Calculated properties

Mg incorporated on the Al sublattice in 211 MAX phase Ta2AlC (site fraction 1/8) was studied in HSE06, where its substitution energy E_sub equals 0.9 eV.